First-principles data

formula; theory; interface energy [J/m²]
In deposited on Ga2AsP (110); r²SCAN; 0.320
TiAl deposited on Si (001); r²SCAN; 0.312
Ti deposited on InAlAs2 (001); r²SCAN; -0.610
NiSi on InGaAs2(001); r²SCAN; 1.23
Rh deposited on CdTe (001); r²SCAN; 0.751
Au deposited on AlAs (110); r²SCAN; 0.573
NiGe deposited on InGaP2 (001); r²SCAN; 0.968
Na on GaSb(001); r²SCAN; -1.29
LaSi2 deposited on InGaP2 (001); r²SCAN; -0.175
Tl deposited on CdTe (001); r²SCAN; 0.188
HfSi deposited on ZnTe (110); r²SCAN; 1.00
PtSi deposited on InGaP2 (001); r²SCAN; 0.670
YSi on Si(111); r²SCAN; 0.845
Be deposited on CdTe (001); r²SCAN; 1.52
Nb deposited on Ge (111); r²SCAN; 0.0646
HfSi deposited on GaAs (001); r²SCAN; 0.965
Ga deposited on InAlAs2 (001); r²SCAN; 0.301
Gd deposited on In2AsP (001); r²SCAN; -3.75
Er deposited on AlGaSb2 (001); r²SCAN; -2.01
Mo on InGaP2(001); r²SCAN; 0.654
Tl deposited on AlGaSb2 (001); r²SCAN; 0.470
Ru on BAs(110); r²SCAN; 1.45
Cd deposited on GaP (001); r²SCAN; 0.765
Ni2Si deposited on Si (110), with interfacial La; r²SCAN; 0.813
Hf3Si2 deposited on Ge (110); r²SCAN; 0.991
Er3Si5 on InP(110); r²SCAN; 0.0736
Pb deposited on GaAs (001); r²SCAN; 0.590
TiC deposited on GaP (110); r²SCAN; 0.437
Au deposited on AlP (110); r²SCAN; 0.665
Lu deposited on AlGaSb2 (110); r²SCAN; -1.50
TaC deposited on InAlAs2 (001); r²SCAN; 1.32
Ho deposited on AlGaAs2 (110); r²SCAN; -3.02